First-principles data

Q: What does HSE06 on r²SCAN geometries give for Sn-substituted GaN (P63mc, N-site dopant fraction 6.25%, dopant concentration 2.7×10²¹ cm⁻³) (periodic charge-neutral doping, pristine r2SCAN lattice constants, SOC not included) (remark: not checked against measurements)?
A: The calculated mean energy of the third-lowest minority-spin impurity band in the gap (above the valence band edge) is 3.16 eV, the calculated bottom of the third-lowest minority-spin impurity band in the gap (above the valence band edge) is 2.16 eV, the calculated top of the third-lowest minority-spin impurity band in the gap (above the valence band edge) is 3.92 eV, the filling of the third-lowest minority-spin impurity band in the gap is 22 %, the share on Sn of the third-lowest minority-spin impurity band in the gap is 37 % and the share on Sn's neighbors of the third-lowest minority-spin impurity band in the gap is 28 %.